Calculated properties

| Compound | Method | Remark | Result |
|---|---|---|---|
| AgNbO3/NaSbO3 heterojunction on AgNbO3(001) | a dielectric-dependent hybrid with spin–orbit coupling | - | hole barrier from the first layer into the second 1.43 eV; computed first layer's gap 2.26 eV; computed second layer's gap 3.12 eV |
| AlxGa1−xN (x = 0.125)/InxGa1−xN (x = 0.25) heterojunction on GaN(0001) | HSE06 with spin–orbit coupling | this method failed a lab check: barrier for holes | hole barrier from the first layer into the second -0.369 eV |
| GaAs/MgS heterojunction on GaAs(110) | HSE06 with spin–orbit coupling | - | hole barrier from the first layer into the second 2.69 eV; computed first layer's gap 1.30 eV; computed second layer's gap 4.53 eV |
| AlxGa1−xN (x = 0.1875)/AlxGa1−xN (x = 0.6875) heterojunction on Al0.1875Ga0.8125N(0001) | HSE06 with spin–orbit coupling | this method failed a lab check: barrier for holes | hole barrier from the first layer into the second 0.321 eV |